Calculated properties

crystal & case & functional & remark & result \\
\hline
Ge(111), with one H on each top Ge atom & etch step (*Ge)GeBr3 + H2O(g) → *GeH + GeBr3(OH)(g) (H2O breaking the last Ge-Ge back bond), 1.25 nm² cell & HSE06-D3(BJ)//r2SCAN+rVV10 & not checked against measurements & adsorption energy ΔE_ads of the unreacted species (more negative = more strongly bound) -0.24 eV; net energy change from isolated reactants to isolated products 1.16 eV; reaction energy ΔE_r (free reactants to adsorbed products, desorption excluded) 0.65 eV; energy required to desorb the volatile reaction product 0.51 eV \\
H/Si(001)-(2×1) surface & reaction GeH3SiH3(g) + H* → GeH3* + SiH4(g) (exchange with a surface group; the molecule's Ge atom gives one of its own H atoms to the leaving group, and takes the surface's) at a surface Ge atom next to Si, simulation cell of area 2.36 nm² & r2SCAN+rVV10 & not checked against measurements & binding energy of the reactant to the surface (negative if bound) -0.35 eV; net energy change from isolated reactants to isolated products -0.42 eV; energy of reaction with all products still adsorbed, relative to the isolated reactants -0.63 eV; energy cost of releasing the product molecule from the surface into the gas phase 0.21 eV \\